Simulation summary

crystal & system & functional & remark & result \\
\hline
4H-silicon carbide & Sc(Si)–As(Si) pair, 4H polytype, charge +1, spin 1/2, on the hexagonal site of Si and the quasi-cubic site of Si, about Cs symmetry, nucleus: Si with 4 C at 1.87 to 1.89 Å, 4.5 Å from the atom with the most spin, mean of 2 alike & DFT-HSE06 & the isotropic part lacks core polarization & eigenvalue of A(²⁹Si) closest to zero -3.69 MHz; middle principal silicon-29 HFC value by magnitude -4.08 MHz; largest-magnitude principal component of A(²⁹Si) -11.6 MHz \\
interstitial O in amorphous In-Ga-Zn oxide (In:Ga:Zn = 2:1:2) & at a site where it rests at charge 0 as a peroxide ion, with O bonded to Zn at 1.94 Å, Zn at 1.95 Å, and O bonded to Ga at 1.90 Å, Zn at 2.10 Å & DFT-r2SCAN & a learned potential made the glass; not checked against measurements, and a related check on crystals missed; a single hole may be bound too weakly; one site in one model; includes a lasting rearrangement of the glass; a lower form of another sort isn't counted & E_c − ε(0/−) 0.15 eV; E_c − ε(−/2−) 0.92 eV; ε(−/2−) − E_v 0.24 eV \\